crystal & symmetry & functional & remark & E$_{mix}$ (ref. YNi$_{5}$ and YRh$_{5}$, both P6/mmm) [meV/atom] \\
\hline
YNi3Rh2 & P6/mmm & SevenNet-l3i5 (machine-learned potential) & doubtful: the cell and its end members may not have kept one structure & 35.97 \\